Relaxed structures from a DFT study of the gas-phase ligand exchange Ga(C2H5)2(CH3) + Al(CH3)3 → Ga(C2H5)(CH3)2 + Al(C2H5)(CH3)2

They can include metastable forms and fragments. Learned potentials proposed many of the starting structures.

The reactants' complex (1 Al, 8 C, 1 Ga and 22 H atoms, singlet), relaxed in ωB97X-D3(BJ):
32
pbc="F F F"
Ga 0.746 0.123 -0.652
C 1.824 1.734 -0.244
H 2.137 1.693 0.813
H 2.754 1.677 -0.836
C 1.111 3.063 -0.521
H 1.755 3.935 -0.317
H 0.787 3.143 -1.573
H 0.209 3.174 0.103
C 0.897 -0.986 -2.277
H 0.802 -0.323 -3.155
H 1.931 -1.371 -2.314
C -0.099 -2.145 -2.383
H -1.141 -1.788 -2.414
H 0.06 -2.752 -3.29
H -0.026 -2.829 -1.521
C -1.364 0.626 -0.527
H -1.089 1.45 -1.206
H -2.057 1.132 0.173
H -1.953 -0.1 -1.103
Al -0.823 -0.327 1.304
C -2.104 -1.795 1.451
H -3.139 -1.426 1.552
H -2.078 -2.454 0.566
H -1.903 -2.425 2.334
C -0.583 1.046 2.679
H 0.172 1.798 2.391
H -0.258 0.614 3.641
H -1.522 1.591 2.879
C 1.036 -1.309 0.97
H 0.976 -1.358 2.075
H 0.838 -2.321 0.59
H 2.105 -1.09 0.811

An intermediate (1 Al, 8 C, 1 Ga and 22 H atoms, singlet), relaxed in ωB97X-D3(BJ):
32
pbc="F F F"
Ga -0.648 0.542 0.852
C 0.463 1.224 2.336
H 0.166 2.269 2.536
H 0.19 0.663 3.247
C 1.974 1.141 2.099
H 2.557 1.507 2.961
H 2.302 0.106 1.906
H 2.283 1.736 1.224
C 0.089 -1.457 0.371
H 0.852 -1.92 -0.292
H 0.647 -1.458 1.323
C -1.106 -2.418 0.445
H -1.698 -2.393 -0.482
H -0.783 -3.459 0.609
H -1.787 -2.153 1.266
C -2.619 0.487 0.854
H -3.02 1.513 0.904
H -3.015 -0.062 1.723
H -3.017 0.014 -0.056
Al 0.392 -0.193 -1.357
C 2.315 -0.116 -1.713
H 2.897 0.125 -0.808
H 2.701 -1.073 -2.105
H 2.555 0.655 -2.466
C -0.064 1.814 -0.83
H -0.915 2.438 -0.512
H -0.144 1.862 -1.934
H 0.865 2.332 -0.554
C -0.907 -0.833 -2.673
H -0.783 -0.307 -3.635
H -0.789 -1.91 -2.884
H -1.951 -0.677 -2.352
